Computed values

HSE06 gives S<sub>3</sub>SeZn<sub>4</sub> (#115) a volume of 21 Å³/atom.
PBEsol predicts that Mn<sub>2</sub>PdTi<sub>3</sub> (#123) has a lowest q = 0 optical phonon frequency ν<sub>opt</sub> (minus sign if imaginary) of 82.69 1/cm.